First-principles data

r²SCAN run on LaRe4B4 in P42/n finished: density of B p states at the Fermi level = 0.047 per eV per atom of any kind
r²SCAN run on SrB3C3 in Pm-3n finished: density of B p states at the Fermi level = 0.046 per eV per atom of any kind
r²SCAN run on CaYRu2B4 in Pmn21 finished: density of B p states at the Fermi level = 0.253 per eV per atom of any kind
r²SCAN run on LiYB4 in Cmmm finished: density of B p states at the Fermi level = 0.231 per eV per atom of any kind